CCSD(T)//ωB97X-D3(BJ) predicts that the gas-phase dissociative ionization e⁻ + ZnMe(NMe2) → Zn(NMe2)⁺ + CH3 + 2 e⁻ (remark: not checked against measurements) has a thermochemical reaction threshold ΔE(0 K) of 10.71 eV. CCSD(T)//ωB97X-D3(BJ) gives the SiHF + I⁺ + 2e⁻ channel in the electron ionization of gas-phase SiHFI (remark: not checked against measurements) a thermochemical reaction threshold ΔE(0 K) of 12.05 eV. r2SCAN-D4//ωB97X-D3(BJ) gives the gas-phase ion-pair formation e⁻ + BBr3(OMe2) → BBr3⁻ + Me2O⁺ + e⁻ (remark: not checked against measurements) a thermochemical reaction threshold ΔE(0 K) of 8.92 eV. ωB97M-V//ωB97X-D3(BJ) predicts that the SnF2 + O⁺ + 2e⁻ channel in the electron ionization of gas-phase SnOF2 (remark: not checked against measurements) has a thermochemical reaction threshold ΔE(0 K) of 15.59 eV. ωB97M-V//ωB97X-D3(BJ) gives the gas-phase dissociative electron attachment e⁻ + Mo(NtBu)(NMe2) → Mo(NMe2)⁻ + NtBu (remark: not checked against measurements) a thermochemical reaction threshold ΔE(0 K) of 3.94 eV. B2GP-PLYP-D3(BJ)//ωB97X-D3(BJ) gives the OH⁺ + MoF4 + 2e⁻ fragmentation channel of gas-phase MoF4(OH) under electron impact (remark: not checked against measurements) a thermochemical reaction threshold ΔE(0 K) of 16.32 eV. r2SCAN-D4//ωB97X-D3(BJ) predicts that the gas-phase dissociative ionization e⁻ + InH2Ph → InH2 + Ph⁺ + 2 e⁻ (remark: not checked against measurements) has a thermochemical reaction threshold ΔE(0 K) of 11.13 eV. r2SCAN-D4//ωB97X-D3(BJ) predicts that the reaction SiHClI2(g) + e⁻ → SiHI2⁺(g) + Cl(g) + 2e⁻ (remark: not checked against measurements) has a thermochemical reaction threshold ΔE(0 K) of 11.81 eV. ωB97M-V//ωB97X-D3(BJ) predicts that the gas-phase dissociative ionization e⁻ + AlBr3(SMe2) → AlBr2(SMe2) + Br⁺ + 2 e⁻ (remark: not checked against measurements) has a thermochemical reaction threshold ΔE(0 K) of 16.22 eV. B2GP-PLYP-D3(BJ)//ωB97X-D3(BJ) predicts that the gas-phase dissociative electron attachment e⁻ + SnMe(OH) → Sn(OH)⁻ + CH3 (remark: not checked against measurements) has a thermochemical reaction threshold ΔE(0 K) of 1.63 eV. PBE0-D3(BJ)//ωB97X-D3(BJ) gives the gas-phase dissociative ionization e⁻ + Rh(MeCp)(C2H4) → Rh(C2H4) + MeCp⁺ + 2 e⁻ (remark: not checked against measurements; a ground state's spin is unsure) a thermochemical reaction threshold ΔE(0 K) of 11.04 eV. B2GP-PLYP-D3(BJ)//ωB97X-D3(BJ) gives the gas-phase dissociative ionization e⁻ + MoCp(CO)3 → MoCp(CO)2⁺ + CO + 2 e⁻ (remark: not checked against measurements; a ground state's spin is unsure) a thermochemical reaction threshold ΔE(0 K) of 9.23 eV.